{"compound": "TiN(111), with a full layer of O in the places of the next N, and H on one O in three versus amorphous SiO2 with 4.1 OH per nm²", "system": "initial uptake of WF6 with no inhibitor, precursor at 10 Pa", "method": "transition-state theory on r2SCAN+rVV10 (no better than guessing on published processes)", "remark": "this method missed its lab check on sticking probabilities; first steps on ideal surfaces, not a film's selectivity; one patch of a glass that a learned potential made; the slab has a lower form; this approach missed its lab check on selectivity", "log10(rate on oxidised TiN / rate on SiO₂) at 250 °C": 3.8, "log10(rate on oxidised TiN / rate on SiO₂) at 400 °C": 3.3, "log10(rate on oxidised TiN / rate on SiO₂) at 550 °C": 3.0}